formula, space group, system, functional, result
MnIr2NiAl4, "Cmmm, No. 65", cell parameters taken from MnCo2NiAl4, DFT-PBEsol, mean NN distance 2.441 Å; mean Ir-site bond distance (CN = 8) 2.503 Å
Mo4AlC3, P63/mmc, on the lattice of Nb4AlC3, DFT (r2SCAN), mean NN distance 2.253 Å; mean distance between the Mo site and its first-shell neighbors 2.186 Å
SiO2, "Pna2_1, No. 33", +3% axial strain along [001] at fixed cross-section, DFT-PBE, mean NN distance 1.625 Å; d_min(O–first shell) 1.624 Å; largest O–ligand distance in the first coordination shell 1.626 Å
InGaSe2, P-6m2, on the lattice of InGaS2, PBE+D3(BJ), mean NN distance 2.509 Å; mean Se-site bond distance (CN = 3) 2.520 Å
Pb2AlNbO6, P4/mmm, "+3% uniaxial strain along [110], other dimensions held", DFT-PBE, mean NN distance 2.125 Å; d_min(Al–first shell) 1.954 Å; largest Al–ligand distance in the first coordination shell 2.023 Å
NaCl-type AlAs, -, "+3% biaxial strain in (001), no Poisson relaxation", DFT-PBEsol, mean NN distance 2.626 Å; d_min(As–first shell) 2.626 Å; largest As–ligand distance in the first coordination shell 2.704 Å
HfGe2TiO8, "C2/m, No. 12", cell parameters taken from HfZr2TiO8, DFT-PBEsol, mean NN distance 2.019 Å; mean Ge-site bond distance (CN = 6) 2.029 Å
Ca2ZrSnO6, "Amm2, No. 38", cell parameters taken from Ca2TiSnO6, DFT-PBE, mean NN distance 2.050 Å; mean Zr-site bond distance (CN = 5) 2.006 Å